Calculated properties

beta-potassium silanide, Ga_Si, 1 in 8 / PBEsol / total magnetic moment per cell 1 μB / maximum local spin moment 0.044 μB
Zr6CrN7 in R-3m, Cr_Zr⁰ (site 3 of 3), 42-atom cell / r2SCAN (remark: doubtful) / total magnetic moment per cell 9.696 μB
γ-gallium selenide in R3m, Ir_Ga (site 2 of 2), 1 in 14 / v2-sregTM / total magnetic moment per cell 2 μB / maximum local spin moment 0.998 μB
H6CdI2C2N2O2 in P-1, P_C, 1 in 4 / r2SCAN+D3(BJ) / total magnetic moment per cell 1 μB / maximum local spin moment 0.235 μB